Simulation summary

Within HSE06+D3, NbSe2Br2 in C2/m is found to have a formation energy of -0.9 eV/atom.
Within HSE06, InAlN2 in I-42d is found to have a formation energy of -0.7 eV/atom.
Within PBEsol, trigonal Tl3MgCa2 in No. 164 is found to have a formation energy of -0.4 eV/atom.
cubic RhLiH3 in No. 221 was studied in PBEsol, where its formation energy equals -0.4 eV/atom.
Within r²SCAN, CsN3 in R-3m is found to have a formation energy of -0.2 eV/atom. In experiments on CsN3 (I4/mcm), the formation enthalpy is -9.92 kJ/mol.
Within r2SCAN+rVV10, tetragonal zinc nitride fluoride in No. 122 is found to have a formation energy of -1.0 eV/atom.
monoclinic Nb2BiYO8 in No. 3 was studied in r2SCAN+rVV10, where its formation energy equals -2.9 eV/atom.
Within r²SCAN, tetragonal HfYSi in No. 129 is found to have a formation energy of -0.7 eV/atom.
Within r²SCAN, wolframite-type magnesium wolframate in No. 13 is found to have a formation energy of -2.7 eV/atom. In the lab, it shows a formation enthalpy of -345.2 kcal/mol (298 K).
Within HSE06, rhombohedral HfRb2Sb2O6 in No. 166 is found to have a formation energy of -2.0 eV/atom.
Within r²SCAN, HfTiB4 in P6/mmm is found to have a formation energy of -1.1 eV/atom.
hexagonal Cu5NaS3 in No. 182 was studied in r²SCAN, where its formation energy equals -0.4 eV/atom.
cubic ReNb3 in No. 225 was studied in PBEsol, where its formation energy equals -0.2 eV/atom.
tetragonal Tc3Ti in No. 139 was studied in r²SCAN, where its formation energy equals -0.3 eV/atom.
Within r2SCAN+rVV10, HfTiSeS5 in Pm is found to have a formation energy of -1.2 eV/atom.
Within r2SCAN+rVV10, orthorhombic GeIBr in No. 62 is found to have a formation energy of -0.4 eV/atom.
Within r2SCAN+rVV10, Li3MgF2 in R-3m is found to have a formation energy of -1.9 eV/atom.
monoclinic SnRa2Cs2Te in No. 11 was studied in r²SCAN, where its formation energy equals -0.9 eV/atom.
Within PBE, trigonal CuBiTe2 in No. 156 is found to have a formation energy of -0.1 eV/atom. Experiment gives CuBiTe2 (phase not stated) a formation enthalpy of -61.3 kJ/mol (298 K, EMF).
Within HSE06+D3, monoclinic bismuth(III) bromide in No. 14 is found to have a formation energy of -0.8 eV/atom. As measured, BiBr3 (P21/c) has a formation enthalpy of -0.7154 eV/atom (298 K).
Within r²SCAN, tetragonal AlRb2CsF6 in No. 129 is found to have a formation energy of -3.4 eV/atom.
Within r²SCAN, tetragonal bismuthyl chloride is found to have a formation energy of -1.4 eV/atom. Measurements on it find a formation enthalpy of -366.9 kJ/mol (298.15 K).
trigonal Ba4BN3H2 in No. 164 was studied in HSE06, where its formation energy equals -0.7 eV/atom.
rhombohedral InPt2Se3 in No. 166 was studied in r2SCAN+rVV10, where its formation energy equals -0.5 eV/atom.